DFT results

SnSi13 in R3m (on the lattice of GeSi13) was studied in DFT-LDA, where its N(E) within ~0.4 eV of EF equals 0.082 states/eV per atom.

Within DFT (PBEsol), CaAg3Ge in P4mm (on the lattice of CaPd3Ge) is found to have a N(E) within ~0.2 eV of EF of 0.447 states/eV per atom, a ħω_p (directional average) of 5.548 eV, an ωp (basal plane) of 5.618 eV, a Drude plasma frequency for light polarized along c of 5.406 eV, a mean ρ0 × λ over crystal directions of 12.01 10⁻¹⁶ Ω m² and an in-plane ρ0 × λ (⊥ c) of 11.55 10⁻¹⁶ Ω m².

Cd4S2Se3Zn in R3m (+2% biaxial strain in the (0001) plane, other dimensions held) was studied in HSE06 hybrid DFT, where its avg. NN distance rNN equals 2.577 angstrom, its shortest bond length from Cd to its first coordination sphere equals 2.563 angstrom and its maximum first-shell bond length around cadmium equals 2.677 angstrom.

Within r2SCAN meta-GGA, TaMoB2 in C2 is found to have an atomic volume of 10.8 Å³/atom.

Within DFT (PBEsol), Zn6S3Se2Te in P3m1 (+0.75% biaxial strain in the (0001) plane) is found to have a frequency of the lowest Γ-point optical mode (negative values denote imaginary frequencies) of 31.21 cm^-1.

Within r2SCAN+SOC, Au3Hf2Pd in P4mm is found to have a N(E) within ~0.4 eV of EF of 0.264 states/eV per atom.

HgBe5S3Se3 in P3m1 was studied in PET-OMat-S+D3(BJ) (machine-learned potential), where its elastic stiffness coefficient c44 equals 40.92 GPa, its Hill-averaged Poisson ratio equals 0.257, its longitudinal wave speed cL in a polycrystal equals 5.461 km s⁻¹, its S-wave velocity of the polycrystalline material equals 3.123 km s⁻¹ and its ΘD (elastic) equals 401.7 K.

Within HSEsol, GaIn3P3Sb in Cm is found to have a computed direct gap Eg,dir of 0.183 eV.